compound; method; remark; static dielectric constant
a-Si0.81Al0.19O0.799N0.737; DFT-r2SCAN; a learned potential made the glass; 6.87